| formula | space group | system | expt. | theory | remark | result |
|---|---|---|---|---|---|---|
| InS | P6_3/mmc, #194 | - | - | r²SCAN+rVV10 | - | lattice thermal conductivity in its best direction at 300 K by the Boltzmann equation in r2SCAN 15.64 W/(m K) |
| TaWO5 | P-1, #2 | - | - | r²SCAN+U, with HSE06's ε∞ | - | highest vibration at Γ, with the longitudinal shift 961 cm⁻¹; largest principal refractive index 2.72 |
| NbRhSb | Pnma, #62 | - | - | r2SCAN meta-GGA | - | calculated band gap 0.0 eV |
| SrAs2S4 | P1, #1 | - | - | r2SCAN meta-GGA | - | density 3.29 g/cm³; energy above competing phases 51 meV/atom |
| zinc-blende CuCl | F-43m, #216 | - | - | Boltzmann equation in r²SCAN | - | mean width of the phonons, as a share of their frequency, at 300 K by the Boltzmann equation in r2SCAN 41.81 % |
| Cu2Mg3O2(AsO4)2 | P-1 | - | - | r²SCAN+U | - | bulk modulus 69 GPa |
| ZrRhCu | Pnma, #62 | - | - | r2SCAN meta-GGA | - | bulk modulus 163 GPa |
| La3NS3 | Pnma, #62 | - | - | r2SCAN meta-GGA | - | volume 24 Å³/atom |
| Zr4BN3 | R-3m, #166 | spin-orbit: if heavy | - | r2SCAN meta-GGA | - | resistivity at 300 K of a square wire 8 nm wide in r2SCAN, with any correction for spin-orbit coupling 47.7 μΩ cm |
| AgZn2GaSe2S2 | Cm, #8 | - | - | derived from AMSET without the carriers' screening of phonons (r²SCAN's bands fitted to HSE06's, with spin-orbit coupling), and from the phonons' Boltzmann equation (r²SCAN+rVV10) | - | peak figure of merit with electrons at 600 K for the lattice scaled from 300 K 0.236 |
| Pb3(AsO4)2 | P2_1/c, #14 | - | - | perturbation theory (r²SCAN) | - | electronic permittivity, as AMSET was given it 4.5 |
| Fe2CoGa | F-43m | (210) surface | - | r2SCAN meta-GGA | - | work function 4.3 eV |
| Sc3NbO | Pm-3m, #221 | - | - | r2SCAN meta-GGA | - | width of the hyperbolic range of photon energy 0.00 eV; chroma C* 4; lightness L* 78; redness a* -4; yellowness b* -1; least plasma energy over polarisations 3.73 eV |
| Lu2NiMnO6 | P2_1/c, #14 | - | - | r²SCAN+U | - | bulk modulus 201 GPa |
| Zr5Pb3 | P63/mcm | - | - | the Boltzmann equation for a metal (on r²SCAN's electron-phonon coupling, with PBEsol's spin-orbit correction) | - | mean free path of electrons at 300 K in r2SCAN, with any correction for spin-orbit coupling 3.9 nm; phonon-limited resistivity at 300 K 82.36 μΩ cm; resistivity at 300 K of a square wire 8 nm wide in r2SCAN, with any correction for spin-orbit coupling 56.0 μΩ cm; Drude lifetime of the electrons at 300 K in r2SCAN, with any correction for spin-orbit coupling 10.4 fs; ratio of the highest to the lowest resistivity by direction in r2SCAN, with any correction for spin-orbit coupling 2.91; phonon-limited resistivity at 300 K along the best direction in r2SCAN, with any correction for spin-orbit coupling 46.35 μΩ cm |
| CuGa2AsTe2 | I-4m2, #119 | - | - | HSE06 with spin-orbit coupling where it matters, at 300 K | - | density-of-states mass of the electrons in HSE06 0.08 mₑ |
| YFeSi | P4/nmm, #129 | - | - | r2SCAN meta-GGA | - | volume 18 Å³/atom |
| CaMnTe2 | R-3m | - | - | r2SCAN meta-GGA | - | largest atomic moment 4.55 μB; magnetisation 0.00 T; lead of parallel spins over the best other order -5 meV per magnetic atom |
| Ac5Pd2O12 | C2/m, #12 | temperature: 300 | - | Boltzmann equation in PET-OMat, on a structure that the potential relaxed and DFT didn't | without scattering by electrons or spins | mean lattice thermal conductivity at 300 K by the Boltzmann equation in a learned potential 6.09 W/(m K); lattice thermal conductivity in its best direction at 300 K by the Boltzmann equation in a learned potential 8.55 W/(m K); lattice thermal conductivity in its worst direction at 300 K by the Boltzmann equation in a learned potential 4.19 W/(m K); ratio of the best direction's lattice thermal conductivity to the worst's at 300 K by the Boltzmann equation in a learned potential 2.04; mean lattice thermal conductivity with one isotope of each element at 300 K by the Boltzmann equation in a learned potential 6.17 W/(m K); lattice thermal conductivity along a at 300 K by the Boltzmann equation in a learned potential 5.37 W/(m K) |
| (CH3NH3)2ZnCl4 | Cmce, #64 | - | - | HSE06+D3 | - | volume 11 Å³/atom |
| Cu2Zn3(AsO4)4 | P1, #1 | - | - | r²SCAN+U | - | energy of formation -1.3 eV/atom |
| EuF2 | Fm-3m, #225 | - | density = 6.5 g/cm³ (cubic) | r2SCAN meta-GGA | - | density 6.44 g/cm³; energy above competing phases -78 meV/atom; cohesive energy 5.40 eV/atom |
| CuNi3O6 | P-1 | - | - | r²SCANh | - | calculated least direct gap 0.42 eV; density 5.46 g/cm³; energy above competing phases 92 meV/atom |
| HgZnSi2As4 | I-4, #82 | - | - | r²SCAN+rVV10 | - | lattice thermal conductivity in its best direction at 300 K by the Boltzmann equation in r2SCAN 5.10 W/(m K) |
| 2H-BaNiO3 | P6_3/mmc, #194 | element: O, hole: whole | - | r²SCAN, with a whole hole | - | first inflection of the O K edge with a whole hole 528.8 eV; first peak of the O K edge with a whole hole 529.2 eV; cross-section at the first peak of the O K edge with a whole hole 1.497 Mb; tallest peak of the O K edge with a whole hole 529.2 eV |
| Ti4Ga5 | I4/mmm, #139 | (411) surface plane | - | r2SCAN meta-GGA | - | work function 4.3 eV |
| Ca5MnO6 | C2/m | - | - | r2SCAN meta-GGA | - | energy of formation -3.0 eV/atom |
| AgCu2AsTe4 | I-4, #82 | - | - | r²SCAN+rVV10 | - | calculated band gap 0.0 eV |
| Mg3SeS2 | C2/c, #15 | temperature: 900, bands: hse06, carriers: holes, doping: 19 | - | phonons at Γ and the response to a field (r²SCAN) | - | static permittivity, as AMSET was given it 15.8; polar phonon's effective energy 45 meV |
| CaSnI4 | P2/m, #10 | - | - | HSE06 hybrid DFT | - | volume 46 Å³/atom |
| Cs3Nd(PO4)2 | P-3m1, #164 | (0001) surface plane | - | r2SCAN meta-GGA | - | surface energy 0.3 J/m2 |
| beta-MgMoO4 | C2/m | - | - | AMSET (on r²SCAN's bands) | - | mobility of electrons in the photodiode 2.4 cm²/(V s); mobility of holes in the photodiode 2.2 cm²/(V s) |